SnSi2 (space group I-4m2), (100) surface, 4.1 Å film, hydrogen-capped | PBE0@PBE | IP 5.54 eV